First-principles data

compound, case, theory, remark, ⁶⁷Zn quadrupole coupling constant (C_Q) [MHz]
amorphous ternary oxide containing gallium and zinc in a mole ratio of 1 to 1, "Zn atom (bonded to 4 O at 1.94 to 2.14 Å) (the higher in coupling of 2 such), no defects, quench #4", LAK on r2SCAN geometries, such values missed their lab check; a learned potential made the glass, 18.6
amorphous ternary oxide containing gallium and zinc in a mole ratio of 1 to 5, "Zn atom (bonded to 4 O; 3.06 Å from the defect) at interstitial H (charge -1; as H on metal; nearest metals Zn at 1.7 Å, Ga at 1.8 Å, Zn at 2.2 Å, Zn at 3.0 Å and Zn at 3.1 Å)", HSE06 on r2SCAN geometries, such values missed their lab check; a learned potential made the glass; usually not the lowest form at this charge, 14.7